{"compound": "InZrN2", "space_group": "R-3m, No. 166", "system": "spin polarization neglected", "method": "r²SCAN", "theoretical band gap [eV]": 0.00}
{"compound": "Mg5Zn4O9", "space_group": "P-3m1, No. 164", "method": "HSE", "theoretical band gap [eV]": 4.60}
{"compound": "Nb15O37", "space_group": "Fmmm, No. 69", "method": "r²SCAN", "theoretical band gap [eV]": 0.00}
{"compound": "Sr3ONF", "space_group": "Imm2", "method": "r²SCAN", "theoretical band gap [eV]": 1.81}
{"compound": "Ca2Rh2Sn", "space_group": "P4/mbm", "method": "r²SCAN", "theoretical band gap [eV]": 0.00}
{"compound": "HgS", "space_group": "Pnma, No. 62", "system": "start: r²SCAN", "method": "GW (G₀W₀@r2SCAN)", "theoretical band gap [eV]": 2.56, "experiment": "HgS (trigonal): band gap 2.0 eV (approximate value)"}
{"compound": "zinc-blende SiC", "method": "HSE", "theoretical band gap [eV]": 2.23, "experiment": "band gap 2.23 eV (3C)"}
{"compound": "RaSr2(O2)3", "space_group": "P-1", "method": "HSE", "theoretical band gap [eV]": 4.56}
{"compound": "LiAg2GaF6", "space_group": "P21/c, No. 14", "method": "HSE", "theoretical band gap [eV]": 4.18}
{"compound": "Mg14Cd7Zn14GeSe34", "space_group": "Cm, No. 8", "method": "HSEsol", "theoretical band gap [eV]": 1.39}
{"compound": "Fe5B2As", "space_group": "I4/mcm", "method": "r²SCAN", "theoretical band gap [eV]": 0.00}
{"compound": "AgTaO3", "space_group": "R-3c, No. 167", "method": "HSE", "theoretical band gap [eV]": 3.53}
{"compound": "Sr2MoO5", "space_group": "P1, No. 1", "method": "HSE", "theoretical band gap [eV]": 3.50}
{"compound": "CsCuThSe3", "space_group": "Cmcm, No. 63", "method": "HSE", "theoretical band gap [eV]": 2.62}
{"compound": "GaO(NH2)", "space_group": "P2, No. 3", "method": "r2SCAN+rVV10", "theoretical band gap [eV]": 3.24}
{"compound": "BeBCN3", "space_group": "C2221, No. 20", "method": "r²SCAN", "theoretical band gap [eV]": 4.63}